Simulation summary

With PBEsol, we obtain for In2GaAlS6 (P-6m2) an E$_{form}$ of -0.65 eV per atom.

Calculations on Ag5PS4Cl2 (Amm2) (-0.8% biaxial strain in the (010) plane) with PBE yield a softest optical mode frequency at q = 0 (negative if unstable) of 20.43 cm-1, an average ε$_{∞}$ of 6.338 and a n$_{∞}$ (orientational average) of 2.518.